First-principles data

[PBE+D3(BJ)] Si2CO2 (I-4m2, no. 119), isolated sheet, 1 layer: mean nearest-neighbour (NN) spacing = 1.717 Å, out-of-plane distance between the outermost atoms = 3.867 Å, lattice parameter along the a axis = 2.936 Å
[DFT-PBE] SiWO4 (Cmmm, no. 65), (100) facet, 12.7 Å film: density of electronic states g(E) within roughly 0.2 eV on either side of the Fermi level = 0.124 states/eV per atom
[r2SCAN+SOC] SnCdSeTe (R3m), (11-20) surface, 6.5 Å film: E_vac − E_CBM = 3.52 eV
[DFT-PBE] cubic lithium sulfide, (110) facet, 6.1 Å film: surface energy σ = 0.52 J m-2